Formula	Space group	System	Functional	Remark	Defect formation energy [eV]
Zr2InC MAX phase	-	neutral In monovacancy (V_In), 32-atom cell, from the pure elements	PET-OMAD-S (machine-learned potential)	-	2.40
Ge11Si	P1	neutral Ge monovacancy (V_Ge) (site 11 of 11), 24-atom cell, Si-rich	optB88-vdW	doubtful	1.96